| formula | case | functional | remark | d_min(S-Ta) at the S solute [Å] | d_min(S-Al) at the S solute [Å] | d_min(S-N) at the S solute [Å] | V_Vor(S solute) [Å³] |
|---|---|---|---|---|---|---|---|
| S replacing Al at the θ-CuAl2(001)/WC-type TaN(0001) coincidence interface (Al-terminated CuAl2, Ta-terminated TaN) | solute at its lowest-energy site, one per 1.08 nm², with TaN strained 0.1% and -3.7% to fit a 3:15 surface-cell match at 15° rotation | DFT-r2SCAN | an idealized interface, with no sites tried inside the TaN | 2.42 | 2.89 | 3.23 | 17.4 |